Task: estimate the transition-state theory on rev-vdW-DF2//r2SCAN+rVV10 result for MoCl5 adsorbed on a full inhibitor layer of 1,3-dimethylimidazol-2-ylidene (bound by IMe + H* → C5H9N2*; 0.7 per nm²) on amorphous SiO2 with 4.1 OH/nm² (supercell area 1.45 nm², p_gas = 10 Pa) (remark: not checked against measurements; one patch of a glass that a learned potential made; the slab has a lower form; with estimated vibrations).
Answer: log10(θ) at adsorption-desorption equilibrium for the intact molecule, 400 °C, reactions ignored -0.1